Calculated properties

When the (100) surface of Ba2Ag2CoO2Se2 (I4/mmm) (4.0 Å film) is calculated with LDA, the net magnetization is 0.31 μB per atom.
When NaCeSe2 (R-3m) is calculated with TASK, the net magnetization is 0.25 μB per atom.
When the (100) face of Cs2RbMnO4 (Imm2) (15.7 Å film) is calculated with r2SCAN+rVV10, the net magnetization is 0.25 μB per atom.
When Nd2CN2O2 (P-3m1) is calculated with HSE06, the net magnetization is 0.86 μB per atom.
When the (110) surface of MnGaB (Cmmm) (5.5 Å film) is calculated with HSEsol, the net magnetization is 0.51 μB per atom.
We ran HSE06 on the (11-20) face of Li2UN2 (P-3m1) (8.6 Å film) and found that its net magnetization is 0.40 μB per atom.
We ran r2SCAN on TiMnO4 (I-4m2) and found that its net magnetization is 0.50 μB per atom.
When Fe3Co3Ni2 (Fmmm) is calculated with AM05, the net magnetization is 1.71 μB per atom.
When the (111) face of CmPd3 (Pm-3m) (4.7 Å film) is calculated with PBEsol (remark: not the ground state), the net magnetization is 1.77 μB per atom.
We ran LDA on a (100)-cut slab of Cr5Mn (about 13 Å thick ({100} on the underlying cubic axes)) (remark: doubtful: the run may have ended in a false, metastable or unconverged electronic or spin state) and found that its net magnetization is 0.00 μB per atom.
When the (11-20) face of Mn3Co3Si2 (R3m) (5.9 Å film) is calculated with r2SCAN, the net magnetization is 1.75 μB per atom.
We ran BEEF-vdW on FeAlO4 (I41md) (remark: not the ground state) and found that its net magnetization is 0.50 μB per atom.